Computed values

Crystal & Symmetry & Method & Remark & Result \\
\hline
Al$_{3}$As$_{2}$Sb & P3m1, no. 156 & SCAN+rVV10 & - & hole effective mass (harmonic mean over directions) 0.246 m₀ \\
Ba2MnH7 & Cm & HSE06 & doubtful & hole effective mass (harmonic mean over directions) 7.418 m₀ \\
Ba$_{2}$ZrPdO$_{6}$ & Fm$\bar{3}$m, no. 225 & optB88-vdW & doubtful & hole effective mass (harmonic mean over directions) 2.602 m₀ \\
Rb2LiTlI4 & P2/m & r2SCAN & - & hole effective mass (harmonic mean over directions) 1.050 m₀ \\
FrAu$_{2}$CuTe$_{2}$ & C2/m, no. 12 & r²SCAN+D3(BJ) & - & hole effective mass (harmonic mean over directions) 0.542 m₀ \\
Sr$_{2}$Ca$_{4}$P$_{3}$At$_{3}$ & C2/m, no. 12 & r²SCAN+D3(BJ) & - & hole effective mass (harmonic mean over directions) 0.671 m₀ \\
Sb$_{2}$BiPTe$_{2}$Se$_{4}$ & Cm, no. 8 & r²SCAN+rVV10 & doubtful & hole effective mass (harmonic mean over directions) 0.351 m₀ \\
Sr$_{2}$Si$_{3}$GeO$_{10}$ & P$\bar{1}$, no. 2 & PBEsol & doubtful & hole effective mass (harmonic mean over directions) 2.422 m₀ \\
AgZnInS$_{3}$ & Cm, no. 8 & HISS+SOC & doubtful & hole effective mass (harmonic mean over directions) 1.006 m₀ \\
Li$_{2}$GeSe$_{3}$ & Imm2, no. 44 & LDA & - & hole effective mass (harmonic mean over directions) 0.870 m₀ \\
CsCdBiCl$_{6}$ & P312, no. 149 & PBEsol & doubtful & hole effective mass (harmonic mean over directions) 9.233 m₀ \\
Al4PAsSb2 & R3m & PBEsol & - & hole effective mass (harmonic mean over directions) 0.238 m₀; polycrystalline shear modulus in the Voigt-Reuss-Hill approximation 33.91 GPa; Young's modulus (Voigt–Reuss–Hill average) 86.33 GPa; c$_{11}$ 113.5 GPa; c$_{12}$ 39.37 GPa \\
NaHSe & Amm2, no. 38 & r²SCAN+rVV10 & - & hole effective mass (harmonic mean over directions) 0.727 m₀ \\
MgCd4Te5 & Imm2 & r2SCAN & - & hole effective mass (harmonic mean over directions) 0.306 m₀ \\
KGaTe$_{2}$ & I4/mcm, no. 140 & BEEF-vdW & - & hole effective mass (harmonic mean over directions) 0.644 m₀ \\
LiTiNO & P$\bar{6}$m2, no. 187 & LDA & - & hole effective mass (harmonic mean over directions) 1.099 m₀; polycrystalline shear modulus in the Voigt-Reuss-Hill approximation 74.01 GPa; Young's modulus (Voigt–Reuss–Hill average) 197.4 GPa; c$_{11}$ 265.8 GPa; c$_{12}$ 217.2 GPa \\
Na$_{4}$BaSr$_{3}$As$_{4}$ & P$\bar{4}$3m, no. 215 & r²SCAN+SOC & doubtful & hole effective mass (harmonic mean over directions) 2.035 m₀ \\
Li2InAlS2Se2 & P1 & r2SCAN & doubtful & hole effective mass (harmonic mean over directions) 0.733 m₀ \\
MgGeSe2 & P-3m1 & r2SCAN & - & hole effective mass (harmonic mean over directions) 0.757 m₀ \\
InGaAlP$_{3}$ & Pmm2, no. 25 & TASK & - & hole effective mass (harmonic mean over directions) 0.332 m₀ \\
Ag3InGa2O6 & C2/m & PBEsol+D3(BJ) & doubtful & hole effective mass (harmonic mean over directions) 0.717 m₀ \\
LiZnPO$_{4}$ & I$\bar{4}$, no. 82 & PBEsol & - & hole effective mass (harmonic mean over directions) 2.712 m₀; polycrystalline shear modulus in the Voigt-Reuss-Hill approximation 28.08 GPa; Young's modulus (Voigt–Reuss–Hill average) 73.85 GPa; c$_{11}$ 93.48 GPa; c$_{12}$ 41.88 GPa \\
RbK3Zn2Se4 & Cm, no. 8 & PBEsol & - & hole effective mass (harmonic mean over directions) 1.539 m₀; polycrystalline shear modulus in the Voigt-Reuss-Hill approximation 10.37 GPa; Young's modulus (Voigt–Reuss–Hill average) 27.06 GPa; highest zone-center phonon frequency of the computed cell 223.1 1/cm; excess enthalpy over a mechanical mixture of Ibam K$_{2}$ZnSe$_{2}$ and Ibam Rb$_{2}$ZnSe$_{2}$ 2.469 meV per atom; Hill-averaged Poisson ratio 0.304 \\
HgSbO2I & P21/m & mTASK & - & hole effective mass (harmonic mean over directions) 1.107 m₀ \\
MgP$_{2}$ & Pna2$_{1}$, no. 33 & r2SCAN & - & hole effective mass (harmonic mean over directions) 0.857 m₀ \\
SnZnS2 & R3m & LDA & - & hole effective mass (harmonic mean over directions) 0.530 m₀ \\
Mg2V2I3Br5 & Cm & rVV10 & not the ground state & hole effective mass (harmonic mean over directions) 2.424 m₀; polycrystalline shear modulus in the Voigt-Reuss-Hill approximation 10.83 GPa; Young's modulus (Voigt–Reuss–Hill average) 27.89 GPa; highest zone-center phonon frequency of the computed cell 256.4 1/cm; largest local spin magnetic moment μ$_{spin}$ 2.654 Bohr magnetons; excess enthalpy over a mechanical mixture of P2/m MgVI$_{4}$ and P2/m MgVBr$_{4}$ 6.579 meV per atom \\
Mg$_{2}$Hg$_{2}$S$_{3}$Se & P3m1, no. 156 & PBEsol & doubtful: the gap is so narrow that the bands may be inverted & hole effective mass (harmonic mean over directions) 0.195 m₀ \\
GaAl$_{3}$As$_{3}$Bi & Pmm2, no. 25 & PBEsol & doubtful & hole effective mass (harmonic mean over directions) 0.102 m₀ \\
Ca$_{2}$SeH$_{2}$ & I4/mmm, no. 139 & LDA & - & hole effective mass (harmonic mean over directions) 0.675 m₀ \\
Rh$_{4}$As$_{4}$Se$_{3}$S & R3, no. 146 & r2SCAN & - & hole effective mass (harmonic mean over directions) 0.376 m₀; highest zone-center phonon frequency of the computed cell 347.6 1/cm; excess enthalpy over a mechanical mixture of P213 RhAsS and P213 RhAsSe 8.823 meV per atom \\
LiAlSn$_{2}$O$_{6}$ & R3, no. 146 & PBEsol & doubtful & hole effective mass (harmonic mean over directions) 1.976 m₀ \\